r2SCAN + T-matrix and Boltzmann transport predicts that Cl on Si's site in diamond cubic Si (Fd-3m) (charge +1, no free-carrier scattering, 1e20 defects/cm³, 300 K, relaxation-time approximation) (remark: this method missed its lab check on dopants that give free carriers; rough, as its electronic state depends on the k-points; rough, as an atom is too loosely held to be harmonic; its structure depends on the supercell's size) has a phonon frequency (below which 50% of the heat is carried) of 1.5 THz and a phonon mean free path (below which 50% of the heat is carried) of 450 nm.